First-principles data

Q: What does HISS give for C at an interstitial site in α-alumina (net spin 0 μB at charge 0 and 1 μB at charge -1) (remark: a lower electronic state was found; such barriers missed their lab check, and real ones can be far lower)?
A: The classical capture barrier from the configuration-coordinate curves (electron capture at charge 0) is 0.84 eV, the Marcus capture barrier (electron capture at charge 0) is 0.58 eV and the Marcus capture barrier (hole capture at charge -1) is 1.86 eV.

Q: What does HISS give for an Ir-on-Hf substitution in monoclinic hafnium oxide (space group No. 14) (net spin 1 μB at charge 0 and 0 μB at charge -1) (remark: the host also self-traps holes; from an extrapolated curve; such barriers missed their lab check, and real ones can be far lower)?
A: The classical capture barrier from the configuration-coordinate curves (hole capture at charge -1) is 1.40 eV.